Computed values

trigonal Al1 As1 Bi1 P1 (space group P3m1, No. 156)
functional: MACE-MPA-0 (machine-learned potential)
average volume per atom: 27 A^3/atom

cubic thallium cerium fluoride Tl3CeF6 (space group Fm-3m, No. 225)
functional: SevenNet-l3i5 (machine-learned potential)
average volume per atom: 24 A^3/atom

rhombohedral As1 B6 (space group R-3m, No. 166)
functional: GGA-PBE
cell length a: 6.154 angstrom
c lattice constant: 11.92 angstrom
crystallographic density Dx: 3.562 g/cm3
nearest-neighbor distance averaged over all atoms: 1.790 angstrom
measured: a = 6.142, c = 11.892 Å (hexagonal), density 3.583 g/cm³ (boron carbide type, rhombohedral, 300 K, X-ray)

sulvanite-type Cu3TaSe4 (space group P-43m, No. 215)
functional: optB88-vdW
me*: 1.11 m0

orthorhombic Au-Cu-Sn compound AuCuSn8 (space group C222, No. 21)
functional: GGA-PBE
average volume per atom: 26 A^3/atom

hexagonal Nb1 S1 Te1 (space group P-6m2, No. 187)
functional: PBE+D3(BJ)
crystallographic density Dx: 6.513 g/cm3
nearest-neighbor distance averaged over all atoms: 2.637 angstrom
cell length a: 3.392 angstrom
c lattice constant: 12.92 angstrom
avg. NN distance at the Nb site (6 neighbors): 2.637 angstrom

Al4SbAs2P (space group P-42m)
functional: GGA-PBE
lowest optical-branch frequency at the BZ center (negative for an imaginary mode): 85.04 cm-1

Bi1 I6 Sb1, freestanding sheet
functional: DFT-LDA
me*: 0.47 m0